DFT results

Crystal, Case, Theory, Remark, "d_min(I–Al), adsorbate I to surface Al [Å]", Maximum Al-I bond length within the adsorbate [Å]
"AlI3/θ-CuAl2(001) (Al termination, Cl precoverage 8.2 nm⁻²)", periodic surface cell of 1.46 square nanometres, rev-vdW-DF2, "the surface itself rearranges; the layer rearranges into a higher form than its reference, and a lower one may exist", 2.86, 2.64